DFT results

Compound  Theory  Shortest bond from adsorbate C to surface Ru [Å]  C-C bond length within the adsorbate [Å]
C2 adsorbed on the Ru (0001) facet  rev-vdW-DF2  2.02  1.38